Simulation summary

1. Se_S–V_S complex with both defects in the same S plane of free-standing monolayer 2H-WS2: DFT-HSE06 (remark: not checked against measurements) pair binding energy for neutral defects (positive means attraction) 0.01 eV